Simulation summary

Sc3P2 (space group Pnma), no spin by DFT (r2SCAN) → bulk modulus B 101 GPa
half-Heusler ZrPtSn by r²SCAN, for one domain at 0 K → magnitude of the longitudinal piezoelectric coefficient d33 along c 0.0 pC/N